Simulation summary

When trigonal tungsten ruthenium nitride (WRu3N4) [P3m1, no. 156] is calculated with DFT (PBEsol), the elastic modulus C33 is 554.3 GPa, the elastic modulus C44 is 51.96 GPa, the Poisson's ratio νH in the Hill approximation is 0.372, the longitudinal sound speed in the polycrystalline material is 6.062 km/s, the speed of sound (shear waves, polycrystal) is 2.732 km/s and the Debye temperature derived from elastic moduli is 414.2 K. When tetragonal silver copper indium sulfide (AgCu2InS4) [I-42m, no. 121] is calculated with DFT (PBEsol), the elastic modulus C33 is 94.58 GPa, the elastic modulus C44 is 23.19 GPa and the Poisson's ratio νH in the Hill approximation is 0.409. When trigonal Sr2Ni3 intermetallic [P-3m1, no. 164] is calculated with hybrid DFT (HSE06), the elastic modulus C33 is 52.34 GPa, the elastic modulus C44 is 4.85 GPa and the Poisson's ratio νH in the Hill approximation is 0.303. When trigonal In3 P1 Sb2 [P3m1, no. 156] is calculated with DFT-LDA, the elastic modulus C33 is 97.55 GPa, the elastic modulus C44 is 21.71 GPa, the Poisson's ratio νH in the Hill approximation is 0.299, the Vickers hardness (empirical model) is 3.639 GPa, the longitudinal sound speed in the polycrystalline material is 3.881 km/s and the speed of sound (shear waves, polycrystal) is 2.078 km/s. We ran DFT (PBEsol) on hexagonal RuZn2Ga intermetallic [P6_3/mmc, no. 194] and found that its elastic modulus C33 is 201.1 GPa, its elastic modulus C44 is 32.39 GPa, its Poisson's ratio νH in the Hill approximation is 0.350, its longitudinal sound speed in the polycrystalline material is 4.841 km/s, its speed of sound (shear waves, polycrystal) is 2.323 km/s and its Debye temperature derived from elastic moduli is 315.6 K. We ran vdW-DF3-opt1 on tetragonal Au4 Se1 Te1 [P4mm, no. 99] and found that its elastic modulus C33 is 31.81 GPa, its elastic modulus C44 is 6.71 GPa, its highest Γ-point phonon frequency of the simulation cell is 208.6 cm⁻¹ and its Poisson's ratio νH in the Hill approximation is 0.315. When tetragonal Bi1 Sb3 Sc4 Te4 [I4mm, no. 107] is calculated with DFT (PBEsol), the elastic modulus C33 is 109.3 GPa, the elastic modulus C44 is 17.12 GPa, the Poisson's ratio νH in the Hill approximation is 0.262, the longitudinal sound speed in the polycrystalline material is 3.734 km/s, the speed of sound (shear waves, polycrystal) is 2.120 km/s and the Debye temperature derived from elastic moduli is 236.4 K. When tetragonal SrAl2PtPb intermetallic [I4mm, no. 107] is calculated with DFT (PBEsol), the elastic modulus C33 is 107.8 GPa, the elastic modulus C44 is 31.40 GPa, the Poisson's ratio νH in the Hill approximation is 0.312, the longitudinal sound speed in the polycrystalline material is 3.759 km/s, the speed of sound (shear waves, polycrystal) is 1.965 km/s and the Debye temperature derived from elastic moduli is 231.6 K. We ran DFT (PBEsol) on tetragonal strontium silver selenide (SrAg2Se2) [I4/mmm, no. 139] and found that its elastic modulus C33 is 106.0 GPa, its elastic modulus C44 is 10.45 GPa, its median optical transition energy E_med is 3.408 eV, its Poisson's ratio νH in the Hill approximation is 0.354, its longitudinal sound speed in the polycrystalline material is 3.584 km/s and its speed of sound (shear waves, polycrystal) is 1.703 km/s. When tetragonal B2 La2 Ni1 Pt1 Rh4 [I4/mmm, no. 139] is calculated with hybrid DFT (HSE06), the elastic modulus C33 is 299.0 GPa, the elastic modulus C44 is 46.34 GPa, the Poisson's ratio νH in the Hill approximation is 0.338, the longitudinal sound speed in the polycrystalline material is 4.987 km/s, the speed of sound (shear waves, polycrystal) is 2.469 km/s and the Debye temperature derived from elastic moduli is 333.3 K. We ran DFT (PBEsol) on Ti6Al2As [P-62m] and found that its elastic modulus C33 is 153.6 GPa, its elastic modulus C44 is 86.52 GPa, its Poisson's ratio νH in the Hill approximation is 0.289, its longitudinal sound speed in the polycrystalline material is 6.728 km/s, its speed of sound (shear waves, polycrystal) is 3.667 km/s and its Debye temperature derived from elastic moduli is 480.6 K. When tetragonal tantalum vanadium palladium silicide (TaVPd2Si4) [P4/mmm, no. 123] is calculated with DFT (PBEsol), the elastic modulus C33 is 231.4 GPa, the elastic modulus C44 is 48.86 GPa and the Poisson's ratio νH in the Hill approximation is 0.422. When hexagonal titanium copper nitride (Ti3CuN) [P6_3/mmc, no. 194] is calculated with DFT (PBEsol), the elastic modulus C33 is 301.4 GPa, the elastic modulus C44 is 48.63 GPa, the Poisson's ratio νH in the Hill approximation is 0.285, the longitudinal sound speed in the polycrystalline material is 6.774 km/s, the speed of sound (shear waves, polycrystal) is 3.714 km/s and the Debye temperature derived from elastic moduli is 523.8 K. We ran DFT (PBEsol) on rhombohedral Al3 As2 In1 Sb2 [R3m, no. 160] and found that its elastic modulus C33 is 111.7 GPa, its elastic modulus C44 is 26.29 GPa, its Poisson's ratio νH in the Hill approximation is 0.278, its Vickers hardness (empirical model) is 4.526 GPa, its longitudinal sound speed in the polycrystalline material is 4.658 km/s and its speed of sound (shear waves, polycrystal) is 2.585 km/s. We ran DFT (PBEsol) on YSc3GaN5 [R3m] and found that its elastic modulus C33 is 405.2 GPa, its elastic modulus C44 is 103.2 GPa, its Poisson's ratio νH in the Hill approximation is 0.262, its longitudinal sound speed in the polycrystalline material is 8.193 km/s, its speed of sound (shear waves, polycrystal) is 4.652 km/s and its Debye temperature derived from elastic moduli is 684.2 K. When trigonal Mg6Ir2Rh intermetallic [P-3m1, no. 164] is calculated with DFT (PBEsol), the elastic modulus C33 is 178.7 GPa, the elastic modulus C44 is 41.07 GPa, the Poisson's ratio νH in the Hill approximation is 0.285, the longitudinal sound speed in the polycrystalline material is 4.692 km/s, the speed of sound (shear waves, polycrystal) is 2.572 km/s and the Debye temperature derived from elastic moduli is 337.2 K. When tetragonal HfNb2Pt intermetallic [P4_2/mmc, no. 131] is calculated with DFT (PBEsol), the elastic modulus C33 is 359.7 GPa, the elastic modulus C44 is 69.92 GPa, the Poisson's ratio νH in the Hill approximation is 0.299, the longitudinal sound speed in the polycrystalline material is 4.965 km/s, the speed of sound (shear waves, polycrystal) is 2.657 km/s and the Debye temperature derived from elastic moduli is 339.9 K. We ran DFT-LDA on trigonal Ga1 Ge1 Sb1 [P-3m1, no. 164] and found that its elastic modulus C33 is 119.3 GPa, its elastic modulus C44 is 32.52 GPa, its Poisson's ratio νH in the Hill approximation is 0.252, its Vickers hardness (empirical model) is 5.226 GPa, its longitudinal sound speed in the polycrystalline material is 4.304 km/s and its speed of sound (shear waves, polycrystal) is 2.480 km/s. We ran DFT (PBEsol) on NbNi6Al [P-6m2] and found that its elastic modulus C33 is 406.9 GPa, its elastic modulus C44 is 67.80 GPa, its Poisson's ratio νH in the Hill approximation is 0.318, its longitudinal sound speed in the polycrystalline material is 6.306 km/s, its speed of sound (shear waves, polycrystal) is 3.261 km/s and its Debye temperature derived from elastic moduli is 482.8 K. We ran DFT (PBEsol) on VTaNbC3 [P4mm] and found that its elastic modulus C33 is 677.0 GPa, its elastic modulus C44 is 173.7 GPa, its Poisson's ratio νH in the Hill approximation is 0.229, its longitudinal sound speed in the polycrystalline material is 7.930 km/s, its speed of sound (shear waves, polycrystal) is 4.700 km/s and its Debye temperature derived from elastic moduli is 711.3 K. We ran hybrid DFT (HSE06) on Cd3SnS4 [P4/mmm] and found that its elastic modulus C33 is 130.7 GPa, its elastic modulus C44 is 30.44 GPa, its Poisson's ratio νH in the Hill approximation is 0.302, its longitudinal sound speed in the polycrystalline material is 4.498 km/s, its speed of sound (shear waves, polycrystal) is 2.397 km/s and its Debye temperature derived from elastic moduli is 287.7 K. We ran DFT (PBEsol) on tetragonal tantalum titanium aluminum boride (TaTi2AlB) [P4/mmm, no. 123] and found that its elastic modulus C33 is 382.3 GPa, its elastic modulus C44 is 69.83 GPa, its Poisson's ratio νH in the Hill approximation is 0.244, its longitudinal sound speed in the polycrystalline material is 6.479 km/s, its speed of sound (shear waves, polycrystal) is 3.769 km/s and its Debye temperature derived from elastic moduli is 501.0 K. We ran DFT (PBEsol) on Zr3AgAl3Si2 [P-62m] and found that its elastic modulus C33 is 188.4 GPa, its elastic modulus C44 is 88.32 GPa, its Poisson's ratio νH in the Hill approximation is 0.322, its longitudinal sound speed in the polycrystalline material is 6.011 km/s, its speed of sound (shear waves, polycrystal) is 3.083 km/s and its Debye temperature derived from elastic moduli is 399.6 K. When Sn2Ge3C [P3m1] is calculated with DFT (PBEsol), the elastic modulus C33 is 152.0 GPa, the elastic modulus C44 is 34.26 GPa, the Poisson's ratio νH in the Hill approximation is 0.272, the Vickers hardness (empirical model) is 5.630 GPa, the longitudinal sound speed in the polycrystalline material is 4.524 km/s and the speed of sound (shear waves, polycrystal) is 2.533 km/s.